Simulation summary

- AsP [R-3m], 2D sheet, 2-layer: rVV10 conduction band minimum below the vacuum level 4.65 eV
- Cu2In [Cmcm], neutral Cu vacancy, 36-atom cell: HSE06 D(E) averaged from about 0.4 eV below to about 0.4 eV above EF 0.226 states/eV per atom
- A15 V3Ge [Pm-3n], As_V, 1 out of 24: PET-MAD-S 1.6 (machine-learned potential) ΔE_sub 0.52 eV
- Sr2Au3 [Cmcm]: r2SCAN D_calc 9.291 g/cm^3, mean nearest-neighbor separation 2.975 Å, lattice constant a 4.093 Å, cell parameter along the b axis 28.93 Å, c 4.626 Å, Sr–neighbour distance averaged over the 7 closest atoms 3.288 Å
- ScNiGa2 [Cmcm], (001) facet, film thickness 12.8 Å: r2SCAN surface energy σ 1.86 J m⁻²
- MgMnTeSe [Pmm2]: HSE06 theoretical band gap Eg 2.06 eV
- Sr4Mg3Zn2 [C2/m], (110) surface, 17.0 Å film: r2SCAN work function 2.58 eV
- ScTiVIr2 [I-4m2]: vdW-DF3-opt2 volume 17.7 Å^3/atom
- Ca4PoTe3 [Pm-3m]: PBEsol theoretical band gap Eg 1.31 eV
- Ta2NbMo8 [C2/m], (100) facet, film thickness 7.8 Å: r2SCAN work function 4.08 eV
- Y5ScAl4 [P4/mmm]: r2SCAN formation energy -0.36 eV per atom
- Ta3In2Se6 [R32], (10-11) facet, film thickness 15.1 Å: PBEsol D(E) averaged from about 0.2 eV below to about 0.2 eV above EF 0.325 states/eV per atom
- silica [P1], Fe_Si (site 4 of 4), 1 out of 8: PBEsol lattice constant a 4.977 Å, cell parameter along the b axis 6.783 Å, c 7.193 Å, average bond length at the dopant site (4 nearest neighbors) 1.767 Å, relative change in volume per atom 1.043 %
- Ti2Fe3Ge2 [R3m], Os substituting for Fe (site 2 of 3), 1 in 12: PBEsol+DMFT long-time d-shell moment in the paramagnet (maximum over sites) 0.996 μB, largest instantaneous d-shell magnetic moment 1.946 μB
- TaRuRhGe [I-4m2], (100) facet, film thickness 6.0 Å: PBEsol work function 4.62 eV
- PtSTe [C2/m]: HSE12 D(E) averaged from about 0.4 eV below to about 0.4 eV above EF 0.127 states/eV per atom
- Sc4Te4Se [C2/m], (110) facet, film thickness 11.3 Å: r2SCAN mean nearest-neighbor separation 2.732 Å, height difference between the highest and lowest nuclei in the film 11.39 Å, minimum interatomic distance 2.554 Å
- Ti3C2Si [P63/mmc], Gd substituting for Ti (6-fold site), 1 in 24: HSE06 D(E) averaged from about 0.4 eV below to about 0.4 eV above EF 0.251 states/eV per atom, spin polarisation of the electronic states near the Fermi level -0.14 %, total spin moment per cell 7.275 μB, maximum atom-resolved spin moment 6.924 μB
- MgCuAs [P63mc]: PBEsol frequency of the lowest Γ-point optical mode (negative values denote imaginary frequencies) 99.24 1/cm
- SrAu4ZnIn, slab model of the (100) surface, thickness of about 7 Å, with substitution of the outermost Au by Pt: HISS theoretical band gap Eg 0.00 eV
- CsHgBrI2 [P21/m], (010) surface, 10.1 Å film: LDA ionisation energy 6.21 eV
- SnGeTe2 [Cm], neutral Sn-on-Ge antisite (site 3 of 4), 48-atom cell, from the pure elements: r2SCAN defect formation enthalpy ΔHf -0.46 eV
- AuTlBr4 [C2/m]: rVV10 polycrystalline shear modulus in the Voigt-Reuss-Hill approximation 5.18 GPa, Hill-averaged Young's modulus 14.16 GPa, Hill-averaged Poisson ratio 0.366
- ordered Hf0.25Zr0.75As0.0625P0.9375 [I4/mmm]: optB88-vdW D(E) averaged from about 0.4 eV below to about 0.4 eV above EF 0.452 states/eV per atom